Relaxed structures from a DFT study of the aqueous cleavage of the Hf-O bond of Hf(OH)3-OHf(OH)3 (a cluster model of HfO2) by H3PO4; 2 further explicit waters

They can include metastable forms and fragments. Learned potentials proposed many of the starting structures.

The reactants' complex (13 H, 2 Hf, 13 O and 1 P atoms, singlet), relaxed in B3LYP-D4 in a continuum of water:
29
pbc="F F F"
O -0.876 -3.356 2.188
Hf -0.898 -1.805 0.95
O -2.82 -1.857 0.42
O -0.058 -2.174 -0.842
O -0.982 0.288 1.341
Hf -1.348 1.834 -0.134
O -2.052 3.645 0.261
O -2.967 0.792 -0.591
O -0.417 1.771 -1.93
O 2.309 -1.301 -1.565
P 2.817 0.15 -1.142
O 2.316 0.44 0.275
O 4.29 0.207 -1.368
O 2.13 1.185 -2.14
O 1.2 -1.405 1.691
O 0.673 2.363 0.703
H -0.178 -3.629 2.8
H -3.603 -2.372 0.651
H -0.598 -2.376 -1.621
H -2.977 3.909 0.366
H -3.12 -0.139 -0.323
H -0.886 1.462 -2.719
H 1.384 -1.574 -1.271
H -0.419 0.586 2.074
H 1.703 -0.702 1.157
H 1.143 1.364 -2.02
H 1.798 -2.158 1.82
H 1.379 1.643 0.545
H 1.056 3.21 0.421

The products' complex (13 H, 2 Hf, 13 O and 1 P atoms, singlet), relaxed in B3LYP-D4 in a continuum of water:
29
pbc="F F F"
O 2.128 -2.381 -2.564
Hf 0.894 -1.251 -1.508
O -0.032 0.361 -2.357
O -0.819 -2.361 -1.6
O 1.068 -1.585 0.508
Hf -0.148 1.796 1.308
O -0.871 3.513 1.964
O 0.411 0.858 2.977
O 1.765 2.018 0.605
O -1.067 -1.886 1.889
P -2.24 -0.984 1.329
O -3.365 -0.919 2.298
O -1.622 0.381 0.95
O -2.734 -1.654 -0.018
O 2.503 0.289 -1.165
O -0.675 2.356 -0.83
H 2.262 -2.355 -3.522
H -0.79 0.18 -2.933
H -0.798 -3.327 -1.663
H -1.097 3.732 2.879
H 0.075 0.021 3.327
H 2.023 2.89 0.268
H -0.192 -1.793 1.36
H 1.713 -1.073 1.017
H 2.261 0.991 -0.463
H -1.989 -1.928 -0.661
H 3.382 -0.049 -0.931
H -1.612 2.553 -0.988
H -0.432 1.608 -1.477

An intermediate (13 H, 2 Hf, 13 O and 1 P atoms, singlet), relaxed in B3LYP-D4 in a continuum of water:
29
pbc="F F F"
O -0.136 -1.664 -2.068
Hf -1.215 0.269 -1.885
O 0.385 1.427 -2.194
O -2.146 -0.163 -3.573
O -1.207 -0.387 0.112
Hf -0.16 0.488 1.86
O -1.357 2.231 1.171
O 0.739 1.628 3.233
O -1.503 -0.278 3.118
O 1.32 -2.68 -0.229
P 2.075 -1.817 0.761
O 1.085 -1.153 1.774
O 2.997 -0.773 0.179
O 3.017 -2.775 1.659
O -2.398 1.78 -1.156
O 1.361 1.307 0.349
H 0.131 -2.029 -2.924
H 1.054 1.243 -2.87
H -2.647 -0.933 -3.875
H -0.975 3.118 1.261
H 1.431 2.297 3.139
H -2.138 -0.995 2.992
H 0.463 -2.065 -1.335
H -1.363 -1.333 0.257
H -2.708 2.508 -1.713
H 2.552 -3.547 2.023
H -1.815 2.179 0.263
H 2.101 0.637 0.248
H 1.057 1.478 -0.579

An intermediate (13 H, 2 Hf, 13 O and 1 P atoms, singlet), relaxed in B3LYP-D4 in a continuum of water:
29
pbc="F F F"
O -0.048 1.18 1.486
Hf -1.705 0.16 0.381
O -3.411 -0.679 -0.005
O -1.046 -1.418 1.823
O -0.417 -0.825 -0.934
Hf 1.791 -1.211 -0.881
O 1.289 -1.926 1.006
O 3.763 -1.538 -0.689
O 1.511 -2.718 -2.179
O 0.74 2.533 -1.645
P 2.023 1.611 -1.48
O 3.221 2.467 -1.713
O 1.899 0.362 -2.404
O 1.955 0.901 -0.082
O -1.648 1.741 -0.893
O -2.767 1.241 2.04
H 0.181 0.874 2.378
H -4.306 -1.022 0.075
H 0.803 1.145 0.929
H 1.984 -2.072 1.664
H -0.731 -0.837 -1.853
H 0.733 -2.907 -2.719
H -0.074 -1.699 1.582
H -1.583 -2.225 1.849
H -0.162 2.17 -1.366
H -2.266 2.485 -0.873
H 4.407 -1.062 -0.149
H -3.735 1.28 2.114
H -2.399 1.988 2.538

An intermediate (13 H, 2 Hf, 13 O and 1 P atoms, singlet), relaxed in B3LYP-D4 in a continuum of water:
29
pbc="F F F"
O -0.291 1.288 1.651
Hf -2.166 0.478 0.631
O -3.776 -0.487 -0.059
O -1.513 -1.213 1.982
O -0.852 -0.664 -0.753
Hf 1.187 -1.132 -0.688
O 0.89 -1.851 1.206
O 3.419 -1.463 -0.422
O 1.199 -2.694 -1.9
O 0.587 2.591 -1.479
P 1.807 1.587 -1.354
O 3.061 2.339 -1.632
O 1.549 0.335 -2.251
O 1.728 0.885 0.053
O -1.84 1.97 -0.743
O -3.197 1.458 2.03
H -0.073 0.955 2.535
H -3.816 -1.144 -0.767
H 0.544 1.21 1.099
H 1.543 -1.807 1.919
H -1.219 -0.648 -1.651
H 1.562 -2.946 -2.759
H -0.573 -1.533 1.757
H -2.086 -1.997 1.985
H -0.339 2.277 -1.193
H -2.288 2.819 -0.611
H 3.999 -0.713 -0.211
H -2.94 2.112 2.693
H 3.893 -2.013 -1.067

An intermediate (13 H, 2 Hf, 13 O and 1 P atoms, singlet), relaxed in B3LYP-D4 in a continuum of water:
29
pbc="F F F"
O -0.74 1.605 2.407
Hf 0.821 0.265 2.412
O 2.499 0.619 3.481
O 1.825 1.797 0.962
O 1.002 -0.917 0.825
Hf 0.458 -0.986 -1.071
O 2.036 -1.893 -1.903
O -0.547 -3.029 -0.928
O 0.918 1.024 -1.393
O -3.679 0.87 -1.455
P -2.41 0.891 -0.679
O -1.47 2.093 -1.138
O -2.747 1.156 0.844
O -1.554 -0.385 -0.77
O -0.095 -1.018 3.65
O -0.369 -1.027 -3.261
H -0.566 2.554 2.318
H 2.646 0.201 4.341
H 1.691 2.743 1.129
H 2.192 -2.271 -2.778
H -1.345 -3.128 -0.382
H -0.511 1.803 -1.267
H 1.374 1.291 -2.204
H 1.536 1.623 0.017
H 0.005 -3.811 -0.763
H 0.246 -0.945 -4.008
H -0.146 -1.983 3.622
H -1.943 1.313 1.457
H -1.127 -0.455 -3.467

An intermediate (13 H, 2 Hf, 13 O and 1 P atoms, singlet), relaxed in B3LYP-D4 in a continuum of water:
29
pbc="F F F"
O 0.721 2.193 -1.8
Hf -1.176 1.599 -1.224
O -2.701 2.502 -2.139
O -0.903 0.051 -2.911
O -1.471 -0.052 -0.187
Hf -0.328 -1.589 0.358
O -0.034 -2.067 -1.608
O 1.229 -3.159 1.034
O -1.7 -2.958 0.887
O 0.843 1.54 2.03
P 2.029 0.84 1.215
O 3.173 0.59 2.13
O 1.425 -0.411 0.554
O 2.446 1.84 0.068
O -0.923 2.685 0.512
O -0.481 -0.896 2.565
H 1.09 1.884 -2.641
H -3.636 2.257 -2.172
H 1.762 1.974 -0.69
H 0.521 -2.78 -1.952
H 2.077 -2.879 1.418
H -1.852 -3.415 1.724
H -0.52 -0.81 -2.549
H -0.391 0.285 -3.701
H -0.769 3.642 0.488
H 0.139 2.008 1.448
H 0.958 -3.964 1.505
H -1.36 -0.941 2.973
H -0.169 0.03 2.667

An intermediate (13 H, 2 Hf, 13 O and 1 P atoms, singlet), relaxed in B3LYP-D4 in a continuum of water:
29
pbc="F F F"
O 0.114 0.272 2.335
Hf -0.026 1.925 1.128
O -1.878 1.309 0.408
O 1.825 2.526 2.366
O 0.97 1.304 -0.438
Hf 1.001 -0.387 -1.515
O 1.742 0.308 -3.224
O 0.139 -2.236 -2.459
O 2.637 -1.321 -0.838
O -1.732 -2.834 -0.83
P -1.443 -2.297 0.551
O -2.513 -1.196 0.975
O -0.061 -1.433 0.388
O -1.307 -3.281 1.663
O -0.335 3.904 1.134
O -1.171 0.192 -1.913
H 0.674 0.151 3.114
H -2.657 1.884 0.429
H 2.295 3.344 2.138
H 2.168 -0.205 -3.924
H 0.763 -2.968 -2.594
H -2.302 -0.241 0.731
H 2.678 -1.865 -0.039
H 2.504 1.858 2.558
H -0.631 -2.594 -1.892
H -1.561 0.665 -1.121
H -0.21 4.593 1.8
H 0.123 -0.879 1.226
H -1.807 -0.499 -2.157

An intermediate (13 H, 2 Hf, 13 O and 1 P atoms, singlet), relaxed in B3LYP-D4 in a continuum of water:
29
pbc="F F F"
O 2.756 2.831 1.288
Hf 1.115 1.746 0.922
O 1.537 0.042 2.026
O 0.355 3.636 -0.162
O 1.226 0.709 -0.744
Hf 0.656 -1.069 -1.451
O 2.334 -2.126 -1.238
O -0.655 -2.919 -1.565
O 0.699 -0.872 -3.434
O -2.111 -2.774 0.609
P -1.427 -1.725 1.441
O -2.148 -0.327 1.113
O 0.046 -1.528 0.756
O -1.257 -1.919 2.907
O -0.782 1.802 1.706
O -1.457 -0.08 -1.532
H 2.82 3.705 1.697
H 1.461 0.016 2.991
H -0.507 3.6 -0.609
H 3.009 -2.038 -0.552
H -1.167 -3.032 -2.382
H -1.647 0.507 1.427
H 0.099 -0.356 -3.99
H 0.963 4.083 -0.775
H -1.306 -2.982 -0.796
H -1.891 -0.049 -0.644
H -1.323 2.605 1.742
H 0.695 -0.968 1.37
H -2.093 -0.517 -2.12

The products' complex (13 H, 2 Hf, 13 O and 1 P atoms, singlet), relaxed in B3LYP-D4 in a continuum of water:
29
pbc="F F F"
O -1.672 0.672 0.231
Hf 0.081 2.05 0.54
O -1.293 2.669 2.293
O 0.542 0.398 2.015
O 0.992 1.076 -0.99
Hf 0.697 -2.467 -0.482
O 1.012 -4.424 -0.47
O 0.043 -2.098 1.419
O 2.352 -1.359 -0.318
O -0.505 0.15 -2.909
P -0.826 -1.38 -2.641
O -1.861 -1.842 -3.6
O -1.176 -1.512 -1.107
O 0.516 -2.18 -2.617
O -0.725 3.533 -0.5
O 1.612 3.03 1.356
H -1.523 -0.188 -0.27
H -2.186 2.991 2.086
H -2.268 0.477 0.97
H 1.05 -5.002 -1.245
H 1.612 0.341 -0.795
H 3.186 -1.565 -0.766
H 1.403 0.423 2.46
H 0.338 -0.574 1.81
H 0.095 0.558 -2.191
H -1.56 3.712 -0.95
H -0.868 -2.282 1.69
H -1.392 2.055 3.041
H 2.325 2.739 1.939

The reactants' complex (13 H, 2 Hf, 13 O and 1 P atoms, singlet), relaxed in B3LYP-D4 in a continuum of water:
29
pbc="F F F"
O 0.868 0.289 2.318
Hf 0.936 1.728 0.883
O -1.198 2.05 1.299
O 2.932 0.994 0.265
O 0.411 1.183 -0.93
Hf 0.454 -0.462 -2.065
O 2.483 -0.559 -1.74
O 0.066 -2.247 -1.14
O 0.364 -0.466 -4.06
O -1.864 -2.525 0.584
P -2.402 -1.313 1.463
O -2.432 -0.058 0.586
O -1.344 -1.086 2.634
O -3.689 -1.735 2.087
O 1.531 3.558 1.38
O -1.81 -0.253 -1.937
H 1.635 -0.254 2.552
H -1.475 2.349 2.18
H 2.897 0.322 -0.507
H 3.105 -1.208 -2.099
H 0.797 -2.83 -0.888
H -1.767 1.227 1.052
H 0.332 0.278 -4.676
H 3.61 0.711 0.899
H -1.099 -2.353 -0.061
H -2.124 -0.187 -0.977
H 1.638 4.352 0.837
H -0.5 -0.57 2.431
H -2.354 -0.933 -2.365
